Calculated properties

| Formula | Space group | System | Functional | Energy relative to the unstrained cell [meV/atom] | Mean in-plane stress, positive in tension [GPa] |
|---|---|---|---|---|---|
| SnTe | #62 | biaxial ε∥ = +2.4%, (100) plane | rev-vdW-DF2 | 7.912 | 1.559 |